Computed values

adsorbed BBr3 on Mo(111) by detailed balance with unit sticking on rev-vdW-DF2 (remark: this method missed its lab check on binding energies; some starts fell apart, so it may be short-lived) → log10 k_des (s⁻¹) at 200 °C -15.4, log10 k_des (s⁻¹) at 300 °C -10.0, log10 k_des (s⁻¹) at 400 °C -6.1
CHCCCH adsorbed on Ru(10-15) by detailed balance with unit sticking on RPBE//rev-vdW-DF2 (remark: the same calculation in rev-vdW-DF2 missed its lab check on binding energies) → log10 k_des (s⁻¹) at 200 °C -20.8, log10 k_des (s⁻¹) at 300 °C -14.0, log10 k_des (s⁻¹) at 400 °C -9.3